{"formula": "AgRh3V2O10", "sg": "R-3m", "xc": "HSE", "calculated smallest valence-to-conduction band separation at the same k-point [eV]": 2.19}